First-principles data

Task: estimate the GLLB-SC result for CdCaBaP<sub>2</sub> in No. 36 (lattice parameters set to BaCaZnP<sub>2</sub> values).
Answer: computed E<sub>g</sub> (direct) 2.091 eV

Q: What does HSE06+D3(BJ) give for C<sub>8</sub>H<sub>6</sub>Se<sub>2</sub> in No. 14 (under 1.5 GPa)?
A: The computed band gap is 3.01 eV.

Q: What does r²SCAN give for PdNi3B2 in Fmm2 (+1% uniaxial strain along [100])?
A: The computed band gap is 0.00 eV.

Q: What does LDA give for beta-cristobalite SiO2 in I-42d (+2.4% biaxial strain in the (100) plane)?
A: The average electron effective mass is 0.70 m₀.
When SiO2 (amorphous) is measured, the electron mass is 0.5 m_e (film, tunnelling effective mass, thermally grown thin oxide, Fowler-Nordheim tunnelling).